Calculated properties

| Crystal | Space group | System | Theory | Result |
|---|---|---|---|---|
| Y5Si3 (yttrium silicide) | I4/mcm | neutral interstitial N atom (N_i), 32-atom cell, Y-rich growth conditions | r²SCAN | defect formation enthalpy ΔH_f -3.17 eV |
| intermetallic Co2PtNi2(10-11) surface | R-3m | 4.4 Å thin film | GGA-PBEsol | DOS near E_F (about ±0.2 eV) 1.514 states/eV per atom; spin polarization near the Fermi level -73.34 %; maximum spin magnetic moment on a single atom 1.946 μ_B |